Computed values

At the RPBE//r²SCAN+rVV10 level, the reaction Si3H8(g) + H* → Si2H5* + SiH4(g) (exchange with a surface group; the molecule's Si atom gives one of its own H atoms to the leaving group, and takes the surface's) at a surface Ge atom on Ge(111)-H surface (1.25 nm² cell) (remark: not checked against measurements) shows an energy of adsorption before reaction, with negative values for bound states of 0.28 eV, an overall reaction energy, from separated reactants to separated products of -0.12 eV, a ΔE_rxn from the separated reactants to the adsorbed products, prior to desorption of 0.01 eV and a desorption energy of the gas-phase product of -0.13 eV.

At the HSE06-D3(BJ)//r²SCAN+rVV10 with a ωB97M-V cluster correction level, the etch step (*Si)(*SiH)2SiH + HCl(g) → (*SiH)2SiHCl + *SiH (HCl breaking the Si-Si back bond) on Si(110) surface with each topmost Si atom bonded to one H atom (1.25 nm² cell) (remark: not checked against measurements) shows an energy change on adsorption of the intact reactant (negative if bound) of -0.14 eV and an E(product) − E(separated reactants) of -0.45 eV.

According to rev-vdW-DF2//r²SCAN+rVV10, the etch step (*O)SiF3 + CHF3(g) → *OCHF2 + SiF4(g) (CHF3 breaking the last Si-O back bond; once the site has reacted with 1 HF) on a-SiO2 (4.1 F/nm²) (at the Si that starts bonded to F at 1.56, F at 1.57, F at 1.57 and O at 1.61 Å, whose 1.61 Å bond breaks, 1.45 nm² cell) (remark: not checked against measurements; one patch of a glass that a learned potential made; one site of one small amorphous model; the surface is metastable, as it has a lower form) has an energy change on adsorption of the intact reactant (negative if bound) of -0.16 eV, an energy of the separated products relative to the separated reactants of -0.07 eV, a ΔE on going from isolated reactants to isolated products at the preferred site among those tested of -0.15 eV, a ΔE (separated reactants → adsorbed products) of -0.23 eV and a desorption energy E_des of the volatile product of 0.15 eV.

At the r²SCAN+rVV10 level, the etch step (*N)3Si(NH2) + HF(g) → (*N)2SiF(NH2) + *NH (HF breaking the Si-N back bond, with a neighbouring group of the surface as the proton's relay) on amorphous Si3N4 with 4.3 NH2 and 4.3 NH per nm² (at the Si that starts bonded to N at 1.73, N at 1.73, N at 1.79 and N at 1.79 Å, whose 1.79 Å bond breaks, 1.16 nm² cell) (remark: not checked against measurements; one patch of a glass that a learned potential made; one site of one small amorphous model; the surface is metastable, as it has a lower form) shows an energy change on adsorption of the intact reactant (negative if bound) of -1.01 eV and a ΔE_rxn (separated reactants → product, best site found) of -2.21 eV.